Simulation summary

v2-sregTM run on cubic HfMn₄Zr in F4̄3m, moments aligned ↑↑↓↓ (remark: doubtful) finished: largest spin moment on one atom = 1.310 μB